r2SCAN meta-GGA predicts that TiCrAl6 in P4/mmm has a nearest neighbours (Al–Al) of 2.75 Å, a nearest neighbours (Cr–Al) of 2.75 Å and a nearest neighbours (Ti–Al) of 2.78 Å.
r2SCAN meta-GGA gives tetragonal Y$_5$Pd$_4$Ag in #123 a nearest neighbours (Y–Pd) of 3.01 Å and a nearest neighbours (Y–Ag) of 3.13 Å.